Computed values

Q: What does DFT-HSE06 give for Ti-site vanadium (14-fold site) in Ti10Sn7 in P-31m, no. 162 (1 of 20 replaced)?
A: The density of states within about 0.4 eV of the Fermi level is 0.571 states/eV per atom.

Q: What does HSEsol give for the (0001) surface of Pd in R-3m (20.4 Å film)?
A: The density of states within about 0.2 eV of the Fermi level is 1.558 states/eV per atom.

Q: What does DFT-HSE06 give for the (100) surface of Ba2O in P4/nmm (5.1 Å film) (remark: doubtful: it includes the strain energy of another functional's geometry)?
A: The surface energy is 0.21 J/m².

Task: estimate the HSE06+D3(BJ) result for Ta2WMoS8 in P-6m2, no. 187.
Answer: density of states within about 0.4 eV of the Fermi level 0.264 states/eV per atom

Q: What does PET-OMat-S (machine-learned potential) give for MgZrPdZn in F-43m, no. 216?
A: The bulk modulus is 103 GPa.

Task: estimate the DFT-r2SCAN result for the (110) surface of CoPtNi2Al2 in P4mm (6.0 Å film) (remark: doubtful).
Answer: surface energy 1.82 J/m²

Task: estimate the DFT (LDA) result for the (10-11) surface of ScCr6Ge6 in P6/mmm (7.6 Å film) (remark: doubtful: it includes the strain energy of another functional's geometry).
Answer: surface energy 2.27 J/m²

Task: estimate the DFT-r2SCAN result for the LaMn6Sn4Ge2 (10-11) surface in P6/mmm, no. 191 (slab thickness = 12.2 Å) (remark: doubtful).
Answer: work function 4.32 eV

Task: estimate the DFT-r2SCAN result for the (100) surface of KHS in Cmcm (4.6 Å film).
Answer: electron affinity 1.09 eV

Q: What does DFT-HSE06 give for V_Cu⁰ in Cu6SnO8 in Fm-3m, no. 225 (supercell size: 30 atoms)?
A: The density of states within about 0.4 eV of the Fermi level is 0.311 states/eV per atom.

Q: What does DFT (LDA) give for Pb_Sn (site 1 of 2) in Mg3Sn2ZnO6 in Pm, no. 6 (1 of 4 replaced)?
A: The calculated widest gap near the Fermi level is 1.814 eV and the calculated gap between filled and empty levels is 1.814 eV.

Task: estimate the DFT-r2SCAN result for Si_Al (next to 2 As and 2 P) in In6Al2P5As3 in P1, no. 1 (1 of 4 replaced).
Answer: lattice constant a 4.172 Å, lattice constant b 7.167 Å, lattice constant c 14.35 Å, mean distance from the doped site to its 4 nearest neighbours 2.380 Å and change in volume per atom -0.043 %